crystal; symmetry; theory; remark; result
magnesium arsenide; R3̄c; DFT (r2SCAN); -; "mean Bader charge (Mg) 1.61 e; mean Bader charge (As) -2.41 e"
CaBi₂SnO₈ (calcium bismuth tin oxide); Cmmm; hybrid DFT (HSE06); -; calculated band gap 1.00 eV
Zr3Zn2Al; Cmmm; DFT (r2SCAN); -; "permittivity at 633 nm (ε1) 1.3; permittivity at 633 nm (ε2) 26"
holmium tritelluride; Cmcm; r2SCAN+rVV10; -; "wavelength (dip in reflectance) 460 nm; reflectance (dip in reflectance) 26 %"
CaZrRh₂ intermetallic; P4/mmm; DFT (r2SCAN); -; "mean Bader basin volume (Ca) 13.2 Å³; mean Bader basin volume (Zr) 13.0 Å³; mean Bader basin volume (Rh) 24.6 Å³"
C₁₆H₁₈Br₂N₂NiO₂S₄; P1̄; r2SCAN+rVV10; -; "mean Bader basin volume (N) 11.9 Å³; mean Bader basin volume (H) 6.6 Å³; mean Bader basin volume (Ni) 10.1 Å³; mean Bader basin volume (C) 9.9 Å³; mean Bader basin volume (O) 12.9 Å³; mean Bader basin volume (S) 28.7 Å³"
CaLa2Ni9; R3m; DFT (r2SCAN); -; "nearest neighbours (Ni–Ni) 2.43 Å; nearest neighbours (Ca–Ni) 2.89 Å; nearest neighbours (La–Ni) 2.89 Å"
S₂Sc₄SeSi; P2/m; DFT (r2SCAN); -; "interband ε2 (3 eV) 6.8; interband ε2 (5 eV) 7.0"
CaHf2Zn9; R-3m; DFT (r2SCAN); metallic, and in good metals electrons carry most of the heat; "bulk over shear modulus 1.69; longitudinal sound speed 4.57 km/s; transverse sound speed 2.63 km/s; mean sound speed 2.92 km/s; Debye temperature 342 K; minimum lattice thermal conductivity 0.85 W/(m K)"
C₁₈H₂₀O; P1̄; r2SCAN+rVV10; -; volume 8.6 Å³ per atom
GaP₃Se₄Y₈; R3̄m; DFT (r2SCAN); -; "band centre from the Fermi level (filled shells, P 3p) -3.23 eV; electrons per atom (filled shells, Se 4p) 4.7; band centre from the Fermi level (filled shells, Se 4p) -4.59 eV"
SrPd2SbAs; I4/mmm; DFT (r2SCAN); -; states at Fermi level with spin-orbit coupling 0.39 per eV per atom